Calculated properties

monoclinic ordered In$_{0.2}$Al$_{0.8}$Sb (space group Cm) was studied in GGA-PBEsol, where its V/N equals 30.3 Å³/atom. tetragonal AuYO$_{2}$ (space group P4mm) was studied in LDA, where its V/N equals 12.8 Å³/atom. rhombohedral La$_{2}$Au$_{4}$AgPb (space group R-3m) (-1% biaxial strain parallel to (10-10)) was studied in PET-MAD-S 1.6 (machine-learned potential), where its V/N equals 23.1 Å³/atom. Ga3P2As (space group Cc) was studied in GGA-PBE, where its V/N equals 22.1 Å³/atom.